At the r²SCAN level, Ir₄Os₂Hf₂B (Imm2) shows a D_calc of 19.35 g/cm^3, an energy relative to competing phases of 25 meV atom⁻¹, an E_coh of 7.80 eV atom⁻¹ and a DOS(EF) of 0.33 per eV per atom. According to PBE, Ca₅Sb₃H (P6₃/mcm) has a D_calc of 3.90 g/cm^3, an energy relative to competing phases of -53 meV atom⁻¹, an E_coh of 3.19 eV atom⁻¹ and a DOS(EF) of 0.01 per eV per atom. At the r²SCAN level, NiNaS₂ (R3m) shows a D_calc of 3.57 g/cm^3, an energy relative to competing phases of 49 meV atom⁻¹, an E_coh of 3.63 eV atom⁻¹ and a DOS(EF) of 0.41 per eV per atom. At the r2SCAN+rVV10 level, Th₂SbTe₄ (P4₂/nmc) shows a D_calc of 8.51 g/cm^3, an energy relative to competing phases of 173 meV atom⁻¹, an E_coh of 4.72 eV atom⁻¹ and a DOS(EF) of 0.52 per eV per atom. According to r2SCAN+U, Cr₄F₁₁ (C2/c) has a D_calc of 3.43 g/cm^3 and an energy relative to competing phases of 42 meV atom⁻¹. According to r²SCAN, HfLuC (P3m1) has a D_calc of 11.24 g/cm^3, an energy relative to competing phases of 101 meV atom⁻¹, an E_coh of 6.73 eV atom⁻¹ and a DOS(EF) of 0.36 per eV per atom. According to r2SCAN+rVV10, BiAg₂YSe₄ (R3̄m) has a D_calc of 7.16 g/cm^3 and an E_coh of 3.87 eV atom⁻¹. As measured, Ge2As2Te5 (trigonal, P-3m1) has a density of 6.3 g/cm³ (X-ray density). At the r2SCAN+rVV10 level, Ge₂As₂Te₅ (Cm) shows a D_calc of 6.25 g/cm^3 and an E_coh of 2.99 eV atom⁻¹.